| formula | system | theory | shortest intermolecular Cl-H contact [Å] |
|---|---|---|---|
| solid C6H18Cl2NSbSi2 (SMILES C[Si](C)(C)[N]([Sb]([Cl])[Cl])[Si](C)(C)C) | molecular crystal, space group P32, 9 formula units per primitive cell | rev-vdW-DF2 | 2.72 |